vysotskite (PdS) (P42/m), at 3 GPa; LAK; calculated band gap 0.31 eV [measured: PdS (P42/m) at ambient pressure: band gap 1.6 eV]
Ac3Si (P63/mmc); PBEsol; calculated band gap 0.00 eV